DFT results

- (CH₃)₃CNH₂* dissociating to CH₃C(CH₂)(CH₃)NH₂* + H* on Ru(0001) at 3.1 Me-amd/nm², 1.59 nm² cell, Me-amd: N,N'-dimethylacetamidinate: r2SCAN+rVV10//rev-vdW-DF2 (remark: the same calculation in rev-vdW-DF2 missed its lab check on clean surfaces' barriers; it binds differently on the clean surface; the clean surface's cell may differ in width) ΔE_TS relative to the clean surface (gas-phase reference for both) 1.56 eV